Simulation summary

EV93 run on ordered Al0.25Ga0.75SBr in Cm, at the lattice parameters of AlGa3S4I4 finished: average electron effective mass = 0.54 m₀